With HSE, we obtain for tetragonal silver magnesium tin selenide Ag₂MgSnSe₄ (space group I4̄) a calculated energy gap of 1.31 eV.